{"compound": "Cu2 Ga1 In1 O4", "space_group": "P-3m1, trigonal", "method": "r²SCAN", "lowest zone-center optical phonon frequency (negative if imaginary) [cm-1]": 44.10}
{"compound": "Al2 Ga1 N4 Y1", "space_group": "I4/mmm, tetragonal", "method": "PET-OMAD-S (machine-learned potential)", "lowest zone-center optical phonon frequency (negative if imaginary) [cm-1]": -218.4}
{"compound": "Au1 Cl4 Sc1", "space_group": "C2/m, monoclinic", "system": "under 6 GPa pressure", "method": "PET-MAD-S 1.6+D3(BJ) (machine-learned potential)", "lowest zone-center optical phonon frequency (negative if imaginary) [cm-1]": -44.01}
{"compound": "Pt3 Zn1", "space_group": "Pm-3m, cubic", "system": "with the lattice vectors of Ag3Zn", "method": "AM05", "lowest zone-center optical phonon frequency (negative if imaginary) [cm-1]": 85.30}
{"compound": "As1 Br1 Ca1 Sr1", "space_group": "P4/mmm, tetragonal", "method": "PBEsol", "lowest zone-center optical phonon frequency (negative if imaginary) [cm-1]": 50.24}
{"compound": "Hf1 Ni2 Si4 Zr1", "space_group": "Pm, monoclinic", "method": "PET-OMat-S (machine-learned potential)", "lowest zone-center optical phonon frequency (negative if imaginary) [cm-1]": 91.52}
{"compound": "Al3 Fe1 La2", "space_group": "R-3m, rhombohedral", "method": "PET-OMat-S (machine-learned potential)", "lowest zone-center optical phonon frequency (negative if imaginary) [cm-1]": 90.96}
{"compound": "Al2 Co1 Ni1", "space_group": "P4/mmm, tetragonal", "system": "under 1.5 GPa pressure", "method": "PET-OMAD-S (machine-learned potential)", "lowest zone-center optical phonon frequency (negative if imaginary) [cm-1]": 184.4}
{"compound": "Ba2 O6 Ta1 Ti1", "space_group": "P4/mmm, tetragonal", "system": "+1.12% [100]/[001] shear strain", "method": "SevenNet-0 (machine-learned potential)", "lowest zone-center optical phonon frequency (negative if imaginary) [cm-1]": 88.60}
{"compound": "Si1 Sn1", "space_group": "Pmma, orthorhombic", "system": "[010] axis strained by -3%, remaining dimensions unchanged", "method": "MACE-MPA-0 (machine-learned potential)", "lowest zone-center optical phonon frequency (negative if imaginary) [cm-1]": 65.19}
{"compound": "Ba2 O3 Sr1", "space_group": "P-3m1, trigonal", "method": "SevenNet-l3i5 (machine-learned potential)", "lowest zone-center optical phonon frequency (negative if imaginary) [cm-1]": 55.30}
{"compound": "N2 Sn1 Zn1", "space_group": "P3m1, trigonal", "method": "revPBE+D3(BJ)", "lowest zone-center optical phonon frequency (negative if imaginary) [cm-1]": 92.62}